At the r²SCAN level, a (100)-oriented surface of Zn₂Ti₃O₈ (C2/m) (top layer Zn, then 4 O, from the bulk band edges) shows an electron affinity (EA) of 4.2 eV. According to r²SCAN+rVV10, a (011̄)-oriented surface of C₁₄H₁₄CuN₄O₈ (P1̄) (top layer H, then H (out of CH), C (out of CH), O, H (out of CH), CN, C (out of CH) and CH, from the bulk band edges) has an electron affinity (EA) of 3.0 eV. At the r²SCAN level, the (110) surface of LuYO3 (C2) (ending in YO3 over Lu3O3, from the bulk band edges) shows an electron affinity (EA) of 0.8 eV. At the HSE level, a (001)-oriented surface of Tl₃SbS₄ (P1̄) (top layer Tl, then S, from the bulk band edges) shows an electron affinity (EA) of 3.3 eV. According to r²SCAN, a (112̄3)-oriented surface of huntite (CaMg₃(CO₃)₄) (top layer a half-occupied layer of O, then a half-occupied layer of C, Ca, a half-occupied layer of O, O, O, a half-occupied layer of Mg, C, 2 O, 2 O (out of 3 O) and Mg, from the bulk band edges) has an electron affinity (EA) of 1.3 eV. According to r²SCAN, a (010)-oriented surface of Ca₃MnN₃ (Cmcm) (top layer Ca, then 2 Ca, from the bulk band edges) (remark: The ionisation energy lies outside the usual range, so it may be wrong) has an electron affinity (EA) of 1.2 eV. At the r²SCAN+rVV10 level, the (10-10) surface of Ba3BiN (P63/mmc) (ending in Bi over Ba, from the bulk band edges) shows an electron affinity (EA) of 2.2 eV. According to HSE, the (100) surface of As2SeS2 (P21/c) (ending in S over As, from the bulk band edges) has an electron affinity (EA) of 4.1 eV. At the r²SCAN level, a (101)-oriented surface of lanthanum niobate (LaNbO₄) (I4₁/a) (top layer LaO, then O, from the bulk band edges) shows an electron affinity (EA) of 0.9 eV. At the HSE level, a (101)-oriented surface of zirconium trisulfide (ZrS₃) (P2₁/m) (top layer S, then ZrS, S and S, from the bulk band edges) shows an electron affinity (EA) of 4.3 eV. At the r²SCAN level, the (10-13) surface of SrAl12O19 (P63/mmc) (ending in half a plane of O over SrAl, O, Al, 2 O, 2 Al (out of 3 Al) and Al2O2, from the bulk band edges) shows an electron affinity (EA) of 0.5 eV. According to HSE, a (11̄0)-oriented surface of AgP₁₅ (P1̄) (top layer AgP₃, then 2 P, from the bulk band edges) has an electron affinity (EA) of 3.7 eV. At the r²SCAN level, a (001)-oriented surface of α-hafnium oxide phosphate (top layer HfO₃, then OP, from the bulk band edges) shows an electron affinity (EA) of 1.1 eV. According to HSE, a (102)-oriented surface of Hg₃BeS₄ (I4̄2m) (top layer S, then Hg₃BeS₂, from the bulk band edges) has an electron affinity (EA) of 4.9 eV. At the r²SCAN level, the (110) surface of ZnB4O7 (Cmcm) (ending in BO over 3 O, from the bulk band edges) shows an electron affinity (EA) of 1.1 eV. At the HSE level, a (110)-oriented surface of beryllium selenide (BeSe) (P4₂/mnm) (top layer a half-occupied layer of Be₂Se₂, then Be, from the bulk band edges) shows an electron affinity (EA) of 2.7 eV. According to HSE, a (110)-oriented surface of chalcopyrite BeGeAs₂ (top layer As, then BeGe, from the bulk band edges) has an electron affinity (EA) of 4.1 eV. According to r²SCAN, a (010)-oriented surface of Al₇BN₈ (Cm) (top layer N, then Al₄N₂, from the bulk band edges) has an electron affinity (EA) of 1.3 eV. According to r²SCAN+rVV10, a (001)-oriented surface of Ga₂AlSb₃ (I4̄m2) (top layer a half-occupied layer of Ga, then Sb and Ga, from the bulk band edges) has an electron affinity (EA) of 3.7 eV. At the r²SCAN level, the (100) surface of Ba3In2O5F2 (I4/mmm) (ending in Ba3In2O5F2 over Ba3In2O5F2, from the bulk band edges) shows an electron affinity (EA) of 1.5 eV. At the HSE level, a (010)-oriented surface of Sr₂CoRhO₅ (Cmc2₁) (top layer a half-occupied layer of O, then Co, from the bulk band edges) shows an electron affinity (EA) of 3.3 eV. At the HSE level, a (010)-oriented surface of calcium tantalum oxynitride (CaTaO₂N) (Pmc2₁) (top layer 2 O, then O, from the bulk band edges) shows an electron affinity (EA) of 2.9 eV. At the r²SCAN level, a (100)-oriented surface of ordered MgSiAs₀.₅P₁.₅ (C2) (top layer a half-occupied layer of AsP, then MgSi, from the bulk band edges) shows an electron affinity (EA) of 4.2 eV. According to HSE, a (110)-oriented surface of scandium fluoride (ScF₃) (Pm3̄m) (top layer a half-occupied layer of F, then ScF, from the bulk band edges) has an electron affinity (EA) of 4.4 eV. According to r²SCAN, a (103)-oriented surface of SrGeOSe₂ (P2₁2₁2₁) (top layer SrO (out of SrO₂Se), then Se, Se, OSe (out of SrO₂Se) and GeSe, from the bulk band edges) has an electron affinity (EA) of 3.2 eV. At the r²SCAN level, a (100)-oriented surface of ordered Cd₀.₅Zn₀.₅SiAs₂ (I4̄) (top layer As, then As and CdZnSi₂, from the bulk band edges) shows an electron affinity (EA) of 3.8 eV. According to r²SCAN, a (001)-oriented surface of LiInNb₃Cl₉ (P1̄) (top layer In, then Cl, from the bulk band edges) has an electron affinity (EA) of 4.1 eV. According to HSE, the (010) surface of Ag2HgSnTe3S (Cm) (ending in Te over Ag, from the bulk band edges) has an electron affinity (EA) of 5.2 eV. According to HSE, a (201)-oriented surface of strontium hexafluorozirconate (SrZrF₆) (Cmme) (top layer 2 F, then 2 F and 2 F, from the bulk band edges) has an electron affinity (EA) of 1.7 eV. At the HSE level, the (100) surface of Ga2CrMoO6 (C2/c) (ending in Ga over O, from the bulk band edges) shows an electron affinity (EA) of 3.8 eV. According to HSE, a (102̄)-oriented surface of SrZnV₂O₇ (P2₁/c) (top layer O, then O and O, from the bulk band edges) has an electron affinity (EA) of 4.1 eV. At the HSE level, a (101̄1)-oriented surface of ordered In₁.₅Al₀.₅O₃ (R3̄) (top layer a half-occupied layer of In, then O and O, from the bulk band edges) shows an electron affinity (EA) of 3.6 eV.